compound & space group & system & functional & remark & result \\
\hline
clean 2×1-reconstructed Si(001) surface containing rebonded SB steps & - & reaction PH3(g) → PH2* + H* (dissociative adsorption) at the two atoms of the upper terrace's last dimer (bare Si and bare Si), 4.73 nm² slab cell & r2SCAN+rVV10 & not checked against measurements; a bare dimer is flat rather than buckled in some state; a structure isn't fully relaxed; other bonds change too; the steps were kept buckled, though a level form with spins is lower in some methods & reaction energy (from the separated reactants to the product) -2.24 eV \\
free-standing HfO$_{2}$ slab (parent phase: polar orthorhombic Pca21, orientation: (001), cation layers: 6) & - & 1 HCl added per 26 Å² cell on each of the two surfaces, polar c axis, (+) and (−) faces those of the as-cut slab & r2SCAN+rVV10 & not checked against measurements; the film left that phase as it relaxed, and what it became depends on the search & mean bond length of O bound to 4 cations (at the polarization's negative face) 2.19 Å; mean Bader charge of O bound to 4 cations (at the polarization's negative face) -1.35 e; mean bond length of OH bound to 2 cations (at the polarization's negative face) 2.13 Å; mean Bader charge of OH bound to 2 cations (at the polarization's negative face) -0.66 e \\
wurtzite AlN with Sc on 29.2% of the cation sites & - & stress-free, one quasi-random Al34Sc14N48 cell, single domain & DFT-LDA & - & piezoelectric constant d33 23.0 pm/V; piezoelectric constant d31 -8.4 pm/V; piezoelectric constant d15 -2.8 pm/V; piezoelectric constant d33,f of a clamped film (along c) 12.08 pm/V \\
the gas-phase reaction ScCl2(NMe2) → ScCl2 + NMe2 & - & - & r2SCAN-D4//PBE0-D3(BJ) & not checked against measurements & bond dissociation enthalpy at 298 K 361.0 kJ/mol \\
a-Al$_{2}$O$_{3}$ (7.2 OH/nm²) & - & H2 adsorbed on a full inhibitor layer of (diethylamino)trimethylsilane (bound by SiMe3(NEt2) + H* → SiC3H9* + C4H11N; 2.7 per nm²), lateral cell area: 1.11 nm² & r2SCAN+rVV10 & this method missed its lab check on layers' densities and losses; one patch of a glass that a learned potential made; the slab has a lower form & molecular adsorption energy (negative if bound) -0.05 eV \\
appearance of H⁺ from gaseous C$_{2}$H$_{5}$Br under electron impact (co-products: CH$_{3}$CHBr + 2 e⁻) & - & parent molecule: bromoethane & PBE0-D3(BJ)//ωB97X-D3(BJ) & - & thermochemical threshold energy at 0 K 17.63 eV \\
AlN (wurtzite), B content 8.33% of cation sites & - & (0001) layer under equibiaxial strain of -3%, one Al$_{44}$B$_{4}$N$_{48}$ special quasi-random cell, domain-wall-free polarity inversion through the h-BN-like layered structure & r2SCAN+rVV10 & this method missed its lab check; real films switch at far lower fields & intrinsic coercive field from the path's steepest slope (forward) 52.6 MV/cm; intrinsic coercive field from the path's steepest slope (backward) 53.0 MV/cm \\
polar orthorhombic (Pca21) HfO2 with Ba on 3.12% of the cation sites and compensating vacancies on 1.56% of the O sites & - & (001) film at 0% biaxial strain, one quasi-random Hf31BaO63 cell, single domain, axis 1 the long one and 3 along the polarization as counted from fluorite & GGA-PBEsol & not checked against measurements & elastic constant C11 369 GPa; elastic constant C22 362 GPa; elastic constant C33 365 GPa; elastic constant C23 120 GPa; elastic constant C13 111 GPa; elastic constant C12 140 GPa \\
tetragonal (P42/nmc) phase of Hf$_{0.5}$Zr$_{0.5}$O$_{2}$ doped with Mg on 3.12% of cation sites, with 1.56% of the O sites vacant for charge compensation & - & +3% biaxial strain relative to the polar phase's (111) plane, lowest-energy orientation for this phase, one Zr$_{16}$Hf$_{15}$MgO$_{63}$ SQS cell & GGA-PBEsol & the same calculation in r2SCAN+rVV10 missed its lab check; the tetragonal cell is distorted, and is tetragonal only on average & mean static permittivity (at fixed strain) 32.3; static permittivity normal to the film (at fixed strain, with its fourfold axis at about 55° to the film's normal) 25.9; lowest principal static permittivity (at fixed strain) 20.7; middle principal static permittivity (at fixed strain) 33.0; highest principal static permittivity (at fixed strain) 43.3 \\
am-InGaZnO$_{4}$ & - & Ga atom (with a share of the trapped electrons; neighbours O at 1.83, 1.86 and 1.87 Å; nearest metal In at 2.75 Å; 1.43 Å from the defect) at an O vacancy holding one H (charge -1; as H on metal; the missing O was bonded to 1 In, 1 Ga and 1 Zn; nearest metals Ga at 1.4 Å, In at 1.7 Å, Zn at 2.2 Å, Zn at 3.3 Å and In at 3.5 Å) & r²SCAN & such values missed their lab check; a learned potential made the glass; metals trap two of the electrons, and in HSE06 such forms are almost never as stable as charge +1 & quadrupole coupling C_Q of ⁷¹Ga -11.9 MHz; field-gradient asymmetry η 0.41 \\
6-atom Mo cluster on bare Si0.5Ge0.5(100), with buckled dimers (p(2×2)) & - & minimum-energy configuration found, non-reacted with the surface & GGA-PBEsol & the same calculation in r2SCAN+rVV10 missed its lab check; may include a change of the surface itself; an atom lies within the surface; a much lower form may have been missed; a larger cell may hold a lower, longer shape; rests on an intact structure that is metastable against reacting with the surface & energy to split into adsorbed clusters of 4 and 2 atoms 0.85 eV \\
layered hexagonal phase of GaN containing magnesium at 25% and tantalum at 12.5% of the cation sites, constrained to stay flat & - & no applied stress, one SQS realization with cell contents Ga$_{30}$Mg$_{12}$Ta$_{6}$N$_{48}$ & r2SCAN+rVV10 & - & mean Bader charge of Ga 1.69 e; mean Bader charge of Ta 2.54 e; mean Bader charge of Mg 1.71 e; mean Bader charge of N -1.80 e \\
HfO$_{2}$:Nd (6.25 cat%) in the monoclinic P21/c phase with compensating V_O on 1.56% of sites & - & +2% biaxial strain relative to the polar phase's (111) plane, lowest-energy orientation for this phase, one Hf$_{30}$Nd$_{2}$O$_{63}$ SQS cell & r2SCAN+rVV10 & - & volume per cation site 33.71 Å³; mean in-plane stress (positive if tensile) -2.1 GPa \\
isolated Be⁰–Au⁰ atom pair & - & b = 0 trajectory on the lowest electronic state found, as a function of relative translational energy & scalar-relativistic CCSD(T) & not checked against measurements & distance of closest approach (at 1 eV) 1.552 Å; distance of closest approach (at 3 eV) 1.459 Å; distance of closest approach (at 10 eV) 1.280 Å; distance of closest approach (at 30 eV) 1.065 Å; distance of closest approach (at 100 eV) 0.820 Å; distance of closest approach (at 300 eV) 0.598 Å \\
monoclinic (P21/c) HfO2 with Y on 12.5% of the cation sites and compensating vacancies on 3.12% of the O sites, with the dopants clustered on neighbouring sites & - & Hf$_{28}$Y$_{4}$O$_{62}$ supercell, zero stress & r²SCAN & not checked against measurements & mean optical permittivity 4.40 \\
breaking of the Nb-O bond in a cluster model of Nb2O5, NbO(OH)2-ONbO(OH)2, on reaction with H3PO4 in the aqueous phase & - & 3 additional explicit water molecules, 1 M etchant, pathway in which the metal first binds the incoming group & ωB97M-V/SMD//B3LYP-D4 & this method missed its lab check; rough, as its top isn't a saddle; the metal has fewer neighbors than in many solids, so may react far more easily than its film; the metal may hold too few waters; ωB97M-V's barriers on metals are below measured ones; forms with a further bridge, which can be much lower, were left out & gas-phase electronic part of the Gibbs energy barrier at 25 °C 28.3 kJ/mol; continuum solvation part of the Gibbs energy barrier at 25 °C 17.0 kJ/mol; zero-point part of the Gibbs energy barrier at 25 °C -4.0 kJ/mol; thermal enthalpy part of the Gibbs energy barrier at 25 °C -0.5 kJ/mol; entropic (-TΔS) part of the Gibbs energy barrier at 25 °C 1.1 kJ/mol \\
NbSi$_{2}$ & P6$_{2}$22, no. 180 & vacancies created by randomly removing Nb atoms, defect-to-lattice-site ratio 5.8:100, corresponding to 17% of the niobium positions & GGA-PBEsol & - & shortest distance from Nb to the nearest Nb 3.14 Å; shortest distance from Nb to the nearest Si 2.48 Å; shortest distance from Si to the nearest Si 2.40 Å \\
w-Al$_{0.67}$Sc$_{0.33}$N:(Ca,O) with Ca substituting 4.17% of cations and O substituting 4.17% of anions & - & zero stress, one Al$_{30}$Sc$_{16}$Ca$_{2}$N$_{46}$O$_{2}$ special quasirandom structure (SQS), single-domain & r²SCAN & not checked against measurements & piezoelectric constant e33 2.78 C/m²; piezoelectric constant e31 -0.77 C/m²; piezoelectric constant e15 -0.23 C/m²; piezoelectric constant e31,f of a clamped film -2.70 C/m² \\
amorphous indium gallium zinc oxide (In:Ga:Zn = 2:3:1 in atomic ratio) with interstitial oxygen & - & mean over sites, Fermi level at the conduction band minimum, against ½O$_{2}$ & DD-PBE0 & a learned potential made the glass; not checked against measurements, and a related check on crystals missed & formation energy (charge 0) 1.01 eV; formation energy (charge -2) -2.05 eV \\
4H-SiC & P63mc & interstitial C next to interstitial C, 4H polytype, charge 0, Cs symmetry, atom: one of the defect's two C, with 2 C and 1 Si as neighbours & r²SCAN & - & single-atom (Einstein) wavenumber (stiffest axis, with all other atoms held) 1342 cm-1; single-atom (Einstein) wavenumber (middle axis, with all other atoms held) 1060 cm-1; single-atom (Einstein) wavenumber (softest axis, with all other atoms held) 466 cm-1 \\
chlorine solute at the Σ3[1$\bar{1}$0](112) symmetrical tilt grain boundary in body-centered cubic molybdenum & - & 0.73 nm² per solute atom & r²SCAN & only its sign was checked against measurements & Rice-Wang change in the work of separation per solute atom (negative if embrittling) (solute left where the cleavage finds it) -4.87 eV; change in the work of separation per area (solute left where the cleavage finds it) -1.07 J/m² \\
α-cristobalite SiO$_{2}$(101) surface with 4.9 single silanol groups per nm² & - & C atom (in C12H30HfN3; bonded to 3 H and C; one of 6 alike) of the adsorbed product of the step O-H* + Hf(NEt2)4 → O-Hf(NEt2)3* + HNEt2, θ = 0.61 nm⁻² & HSE06 ΔSCF on r2SCAN+rVV10 geometries & not checked against measurements; the product may have lower forms & core-level C 1s binding-energy shift (relative to C bonded to 3 H and C in gaseous Hf(NEt2)4) -0.16 eV \\
aqueous-phase Si–N bond cleavage by H2O, aided by ethylenediamine, in the SiN_x model cluster Si(NHSiH$_{3}$)$_{3}$-NH$_{2}$ & - & 1 M etchant, 3 more waters treated explicitly, associative channel & r2SCAN-D4/SMD//B3LYP-D4 & this method missed its lab check; the change with temperature is unreliable; ωB97M-V's Si-N barriers are far below those from measured etch rates & log10 of the Eyring rate per bond in s⁻¹ (80 °C, 1 mol/L of etchant) 3.0 \\
180°-twisted HfSe$_{2}$ bilayer with AbC CbA stacking & - & out-of-plane pressure of 1 GPa, stacking labeled bottom to top, anions in uppercase & rev-vdW-DF2 & not checked against measurements; sensitive to the choice of valence shells & energy (enthalpy) relative to AbC AcB stacking 104.94 meV per unit cell; interlayer spacing between the facing atomic planes 3.465 Å \\